DFT results

When the etch step *Ga + *OH + HCl(g) + H2O(g) → *Ga-Cl + H2O(g) + H2O(g) (HCl turning OH into H2O, with H2O as the proton's relay) on hydroxylated β-Ga₂O₃(010) with 5.8 terminal and 5.8 bridging OH per nm² (lateral cell size: 1.37 nm²) is calculated with r2SCAN+rVV10 (remark: not checked against measurements; no saddle was found; the barrier from the intact adsorbed state is unknown), the energy barrier measured from the path's initial state is 0.00 eV.
When the reaction O-H* + O-Nb(NtBu)(NEt2)2* → (O)2Nb(NtBu)(NEt2)* + HNEt2 (later ligand exchange; following O-H* + Nb(NtBu)(NEt2)3 → O-Nb(NtBu)(NEt2)2* + HNEt2; the grafted Nb is bonded to one O of the surface) on a-SiO₂ (4.1 OH/nm²) (computational cell spanning 1.45 nm^2) is calculated with RPBE//r2SCAN+rVV10 (remark: r2SCAN+rVV10 missed its lab check on barriers; may be largely strain; one patch of a glass that a learned potential made), the activation barrier (largest energy increase from a minimum to a saddle) is 0.41 eV, the back-reaction barrier from the surface-bound products is 0.59 eV and the overall Ea (max. rise from any state to a later state, incl. desorption) is 0.41 eV.
When the etch step *Ga + *OH + HCl(g) + H2O(g) → *Ga-Cl + H2O(g) + H2O(g) (HCl turning OH into H2O, with H2O as the proton's relay) on GaN(0001) with 75% of the surface Ga atoms terminated by OH and 25% by H₂O (in-plane supercell area: 1.05 nm2) is calculated with RPBE//r2SCAN+rVV10 (remark: not checked against measurements; a barrierless path may exist; the polar slab has an unscreened field; the saddle may be that of another motion; the surface is metastable, as it has a lower form), the activation energy barrier, intermediate as reference is 0.56 eV, the ΔETS (relative to the separated reactants) is 0.01 eV and the Ea,rev (from an intermediate) is 0.34 eV.
We ran HSE06-D3(BJ)//r2SCAN+rVV10 on the reaction Si-H* + Ti(C5Me5)(OMe)3 → Si-Ti(C5Me5)(OMe)2* + MeOH (ligand exchange on a hydrogen-ended surface) on hydrogen-passivated Si(100)-2×1 surface with one H bonded to each dimer Si atom (computational cell spanning 1.18 nm^2) (remark: not checked against measurements; the saddle may be that of another motion) and found that its activation energy from the adsorbed state is 1.07 eV, its ΔETS (vs. separated reactants) is 0.21 eV, its back-reaction barrier from the surface-bound products is 0.04 eV and its overall Ea (max. rise from any state to a later state, incl. desorption) is 1.10 eV.
When the reaction Ge-Se + HF → Ge-F + H-Se of one molecule with one Ge-Se bond in GeSe₂ in the amorphous state (at the bond site of the lowest-energy saddle point identified) is calculated with r2SCAN on r2SCAN+rVV10 geometries (remark: barely checked against measurements; a learned potential made the glass; probably about 0.2 eV too low, to judge by coupled cluster on molecules), the ΔE‡ relative to the molecule's lowest minimum beside the bond is 0.50 eV.
We ran r2SCAN+rVV10 on the etch step Cl2(g) → 2 Cl (each on 1 Si) (Cl2 breaking its Cl-Cl bond) on bare 4H-SiC(11-20) (1.07 nm² cell) (remark: not checked against measurements; a spin crossing wasn't calculated; the path was followed in a higher electronic state; the saddle may be that of another motion) and found that its activation energy from the adsorbed state is 0.01 eV, its ΔETS (relative to the separated reactants) is -0.70 eV and its Eb,rev is 3.71 eV.
We ran RPBE//r2SCAN+rVV10 on the etch step (*Ge)2(*SiH)Ge• + SF4(g) → (*Ge)2(*SiH)GeF + SF3(g) (the dangling bond taking F from SF4) on dimerized Si₀.₅Ge₀.₅(100)-(2×1) with all dimer atoms singly capped by hydrogen (lateral cell size: 1.22 nm²) (remark: r2SCAN+rVV10 missed its lab check on barriers; one random arrangement of the alloy; semilocal DFT tends to lower or remove radicals' barriers) and found that its activation energy from the adsorbed state is 0.52 eV, its ΔETS vs. isolated reactants is 0.57 eV, its energy barrier for the back reaction from the adsorbed product complex is 0.87 eV and its overall Ea (max. rise from any state to a later one, incl. desorption) is 0.57 eV.
When the reaction GeH4(g) + NH2* → NH(GeH3)* + H2(g) (exchange with a surface group; the two bonds swap partners) at a surface In atom on otherwise uncovered (101̄0) surface of InN (neighbouring N site occupied by H, cell area 1.61 nm²) is calculated with rev-vdW-DF2//r2SCAN+rVV10 (remark: not checked against measurements; the surface rearranged as it relaxed), the transition-state energy relative to an intermediate is 1.02 eV, the energy of the transition state above the separated reactants is 0.35 eV and the reverse reaction barrier measured from an intermediate is 0.93 eV.
When the reaction H2(g) + CH3* → H* + CH4(g) (exchange with a surface group; the molecule's H atom bonds to the surface group's C atom, and the rest of the molecule stays on the surface) at a surface Ga atom on otherwise clean GaAs(001)-c(4×4)α (neighbouring As with an attached H, centre dimer of its block, surface cell of 1.28 nm²) is calculated with HSE06-D3(BJ)//r2SCAN+rVV10 (remark: not checked against measurements), the activation energy from the adsorbed state is 1.73 eV, the energy of the transition state above the separated reactants is 1.65 eV, the reverse barrier height with respect to the products in their adsorbed state is 1.22 eV and the effective energy barrier including the desorption step (largest climb from any state to any later state) is 1.73 eV.
When the etch step (*Ge)(*GeH)2Ge(OH) + H2O(g) + NH3(g) → (*GeH)2Ge(OH)2 + *GeH + NH3(g) (H2O breaking the Ge-Ge back bond, with NH3 as the proton's relay) on slab of Ge(110) whose top-layer atoms are each capped with one H (lateral cell size: 1.36 nm²) is calculated with rev-vdW-DF2//r2SCAN+rVV10 (remark: r2SCAN+rVV10 missed its lab check on barriers; a higher saddle may lie on the way; the saddle covers only a later part of the step), the activation energy from the adsorbed state is 1.74 eV and the ΔETS vs. isolated reactants is 0.89 eV.
When the etch step *Ge + *OH + HBr(g) → *Ge-Br + H2O(g) (HBr turning OH into H2O; once the site has reacted with 1 HBr) on bare GeO₂ rutile (110) (lateral cell size: 1.07 nm²) is calculated with r2SCAN+rVV10 (remark: not checked against measurements; sensitive to the slab's thickness), the activation energy from the adsorbed state is 0.05 eV, the ΔETS vs. isolated reactants is -0.56 eV and the energy barrier for the back reaction from the adsorbed product complex is 0.20 eV.
When the ligand transfer F* + AlH(CH3)2 → H* + AlF(CH3)2, which hands H to a top Al atom (originally bonded to 3 O and 3 F) on F-terminated α-Al₂O₃(0001) (15.3 F/nm²) (in-plane supercell area: 1.37 nm2) is calculated with rev-vdW-DF2//r2SCAN+rVV10 (remark: r2SCAN+rVV10 missed its lab check on barriers; a lower path may exist), the activation energy from the adsorbed state is 1.65 eV, the ΔETS (relative to the separated reactants) is 1.33 eV, the Ea,rev (from an intermediate) is 1.58 eV and the overall activation barrier including product desorption (maximum energy increase from any state to a subsequent one) is 1.65 eV.
We ran r2SCAN+rVV10 on the reaction O-AlMe(OiPr)* + H2O → O-Al(OH)(OiPr)* + CH4 (co-reactant's ligand exchange; following O-H* + AlMe2(OiPr) → O-AlMe(OiPr)* + CH4; the grafted Al is bonded to two O and one OH of the surface) on hydroxylated m-HfO₂(001) (7.6 bridging OH nm⁻²) (computational cell spanning 1.06 nm^2) (remark: this method missed its lab check on barriers; the barrier may be largely the molecule's release from another site) and found that its activation energy from the adsorbed state is 1.13 eV, its ΔETS (vs. separated reactants) is -0.03 eV and its back-reaction barrier from the surface-bound products is 1.89 eV.
We ran rev-vdW-DF2//r2SCAN+rVV10 on the reaction BCl3(g) + H* → BCl2* + HCl(g) (exchange with a surface group; the two bonds swap partners) at a surface Sn atom next to Ge on Ge(001)-(2×1):H (2.56 nm² simulation cell) (remark: not checked against measurements) and found that its activation energy from the adsorbed state is 1.35 eV, its energy of the transition state above the separated reactants is 0.96 eV, its reverse barrier height with respect to the products in their adsorbed state is 0.60 eV and its effective energy barrier including the desorption step (largest climb from any state to any later state) is 1.35 eV.
We ran ωB97M-V//r2SCAN+rVV10 on the reaction NH3 → NH2* + H* (dissociative adsorption) on InAs(110) surface without adsorbates (1.57 nm² simulation cell) (remark: r2SCAN+rVV10 missed its lab check on barriers) and found that its activation energy from the adsorbed state is 2.28 eV, its energy of the transition state above the separated reactants is 1.12 eV and its energy barrier of the reverse step is 0.62 eV.
We ran ωB97M-V//r2SCAN+rVV10 on the ligand transfer F* + AlCl3 → Cl* + AlFCl2, which hands Cl to a top Si atom (originally bonded to 3 N and 1 F) on β-Si₃N₄(0001) (θ_F = 6.0 nm⁻², θ_NH = 6.0 nm⁻²) (in-plane supercell area: 1.50 nm2) (remark: r2SCAN+rVV10 missed its lab check on barriers; a higher saddle may lie on the way; the saddle covers only part of the step; the saddle may be that of another motion) and found that its activation energy from the adsorbed state is 0.97 eV, its ΔETS (relative to the separated reactants) is -0.09 eV, its energy barrier of the back reaction from the adsorbed products is 0.65 eV and its overall activation barrier including product desorption (maximum energy increase from any state to a subsequent one) is 1.44 eV.
When the reaction O-H* + SnMe4 → O-SnMe3* + CH4 (first ligand exchange) on hexagonal wurtzite ZnO(0001) surface hydroxylated with 5.6 bridge-bonded OH per nm² (1.08 nm² simulation cell) is calculated with RPBE//r2SCAN+rVV10 (remark: r2SCAN+rVV10 missed its lab check on barriers; the polar slab has an unscreened field), the kinetic barrier, largest minimum-to-TS energy rise is 1.12 eV and the back-reaction barrier (largest minimum-to-saddle climb) is 1.51 eV.
We ran HSE06-D3(BJ)//r2SCAN+rVV10 on the reaction O-Sn(OMe)3* + H2O → O-Sn(OH)(OMe)2* + MeOH (co-reactant's ligand exchange; following O-H* + Sn(OMe)4 → O-Sn(OMe)3* + MeOH; the grafted Sn is bonded to two O of the surface) on hydroxylated bixbyite In₂O₃(111), OH_br density = 3.4 nm⁻² (br = bridging) (1.78 nm² simulation cell) (remark: r2SCAN+rVV10 missed its lab check on barriers; the barrier may be largely the molecule's release from another site) and found that its activation energy from the adsorbed state is 1.02 eV, its energy of the transition state above the separated reactants is -0.18 eV, its reverse barrier height with respect to the products in their adsorbed state is 0.04 eV and its effective energy barrier including the desorption step (largest climb from any state to any later state) is 1.32 eV.
When the reaction OH* → O* + H* (ligand's decomposition on a metal; following H2O → OH* + H) on clean Al(111) (1.10 nm² simulation cell) is calculated with r2SCAN+rVV10 (remark: not checked against measurements), the activation energy is 0.89 eV and the energy barrier of the reverse step is 1.43 eV.
We ran r2SCAN+rVV10 on the etch step CH3Cl(g) → CH3 (on 1 O) + Cl (on 3 Y) (CH3Cl breaking its C-Cl bond) on pristine (111) facet of bixbyite-phase Y₂O₃ (lateral cell size: 1.94 nm²) (remark: not checked against measurements; a lower path may exist) and found that its activation energy from the adsorbed state is 1.40 eV, its ΔETS vs. isolated reactants is 0.48 eV and its Ea (reverse) is 3.70 eV.
We ran r2SCAN on r2SCAN+rVV10 geometries on the reaction Si-N + H2 → Si-H + H-N of one molecule with one Si-N bond in amorphous Hf2Si2O5N2 (at the bond with the lowest transition state found) (remark: barely checked against measurements; a learned potential made the glass; probably about 0.2 eV too low, to judge by coupled cluster on molecules; the search is unsure in glasses with a metal; the attacked bond doesn't fully break; a higher saddle may lie on the way) and found that its ΔE‡ relative to the molecule's lowest minimum beside the bond is 1.28 eV.
We ran ωB97M-V//r2SCAN+rVV10 on the reaction O-H* + O-AlEt2* → (O)2AlEt* + C2H6 (later ligand exchange; following O-H* + AlEt3 → O-AlEt2* + C2H6; the grafted Al is bonded to one O and one OH of the surface) on hydroxylated hexagonal La₂O₃(0001) (10.0 OH nm⁻²) (1.20 nm² simulation cell) (remark: r2SCAN+rVV10 missed its lab check on barriers; may be largely strain; other bonds change too) and found that its activation energy is 1.28 eV and its reverse barrier height with respect to the products in their adsorbed state is 1.94 eV.
We ran r2SCAN+rVV10 on the etch step *TaBr2 + *Br → TaBr3(g) (the Ta is an adatom, and takes Br from the terrace) on Ta(110) with 3.3 Br per nm² on its terrace (1.23 nm² cell) (remark: not checked against measurements; other bonds change too) and found that its activation energy is 0.87 eV and its Ea,rev (from an intermediate) is 0.42 eV.
We ran r2SCAN+rVV10 on the reaction OH* → O* + H* (ligand's decomposition on a metal; following H2O → OH* + H) on clean Co(0001) (0.84 nm² simulation cell) (remark: not checked against measurements) and found that its activation energy is 1.15 eV and its energy barrier of the reverse step is 1.17 eV.